DFT-r2SCAN predicts that Fe_Si at a 90° Si-core Shockley partial on the (0001) basal plane of silicon carbide (SiC) (space group P63mc) (4H polytype, Burgers vector 1/3⟨1-100⟩, line along ⟨11-20⟩, glide plane (0001), core structure: glide set, with the double-period reconstruction, one defect per 12.3 Å of line) has a distance between Fe and its closest neighboring atom at the core, charge 0 of 1.91 angstrom, a Loewdin partial charge of the iron atom at the dislocation core, for overall defect charge 0 of 1.15 e, a Hirshfeld magnetic moment of Fe at the dislocation core in charge state 0 of 3.20 μB, a lowest-energy site to core center distance (q = 0) of 0.6 angstrom and an excess Voronoi volume of its most stable site in the clean dislocation core, for charge state 0 of 11.0 %. DFT-PBEsol gives iron replacing molybdenum at the 71-degree mixed (1/2)⟨111⟩ dislocation in molybdenum (Mo) (space group Im-3m) (1/2⟨111⟩(110) slip system, dislocation line along ⟨111⟩, one defect every 8.1 Å along the dislocation) a shortest bond length of Fe at the dislocation core of 2.37 angstrom, a Löwdin charge on Fe at the dislocation core of 0.34 e, a m_Hirshfeld(Fe) at the dislocation core of 0.87 μB, a distance r from the core center, most stable site of 1.4 angstrom and a Voronoi excess volume of its most favourable core site before segregation of -3.4 %.